Computed values

SiHF3 on Mo(111)
functional: rev-vdW-DF2
remark: some starts fell apart, so it may be short-lived
F–Si bond distance in the adsorbate: 1.59 angstrom
Si–H bond distance in the adsorbate: 1.47 angstrom